| crystal | space group | method | result |
|---|---|---|---|
| lithium magnesium oxide (Li$_4$MgO$_3$) | #73 | HSE06 | calculated band gap E$_g$ 5.99 eV |
| Ga$_5$Al(BO$_3$)$_6$ | #147 | r²SCAN | formation energy from the elements -2.44 eV atom⁻¹ |